First-principles data

crystal, symmetry, theory, elastic modulus C44 [GPa], Poisson's ratio (Voigt–Reuss–Hill average), polycrystalline longitudinal elastic wave velocity vl [km s⁻¹], polycrystalline transverse sound velocity [km s⁻¹], Debye temperature ΘD from the average sound velocity [K]
LaRhTe, F-43m, PBEsol, 27.16, 0.333, 4.241, 2.124, 243.4